compound & space group & system & method & remark & result & measured \\
\hline
Mo5Ag2 & Fmmm & (001) plane strained biaxially by -2.25%, remaining dimensions unchanged & GGA-PBEsol & - & calculated VBM–CBM gap 0.00 eV & - \\
Hf5Zr3N8 & Cm & -3% uniaxial strain along [010], other dimensions held & GGA-PBEsol & - & ⟨dNN⟩ 2.213 Å; shortest Zr nearest-neighbour distance 2.235 Å; maximum first-shell bond length around zirconium 2.305 Å & - \\
24R-SiC & - & - & r2SCAN+D3(BJ) & doubtful: it includes the strain energy of another functional's geometry & formation enthalpy -0.38 eV/atom & SiC (phase not stated): formation enthalpy = -15 kcal/mol (298 K) \\
Sr3Hf2SnO9 & P4/mmm & applied [110]–[001] shear of +5.4% & GGA-PBE & - & ⟨dNN⟩ 2.219 Å; shortest O nearest-neighbour distance 2.046 Å; maximum first-shell bond length around oxygen 2.069 Å & - \\
SbTaO4 & Cmmm & - & GGA-PBEsol & doubtful & hole conductivity effective mass (directional harmonic mean) 1.458 m_e & - \\
Co3PdPt3 & R3 & - & GGA-PBE & - & magnetic moment 0.98 μB per atom & - \\
MgZn4O5 & Cm & +2% isotropic strain within the (100) plane & GGA-PBE & - & electron band mass 0.18 m_e & - \\
ScGaSe2Te & R3m & - & optB88-vdW & doubtful: the gap is so narrow that the bands may be crossed or inverted & calculated smallest direct gap 1.156 eV & - \\